DFT results

| crystal | symmetry | functional | net spin moment [Bohr magnetons per atom] |
|---|---|---|---|
| NaBe₂AlO₄ | R-3m, No. 166 | DFT (r2SCAN) | 0.00 |
| KSc28As24Te8 | P-3m1 | r²SCAN+rVV10 | 0.00 |
| Cu₇Sn₆Bi₃ | R-3m, No. 166 | r²SCAN+rVV10 | 0.00 |
| NaBaO(OH) | P2₁, No. 4 | r²SCAN+rVV10 | 0.00 |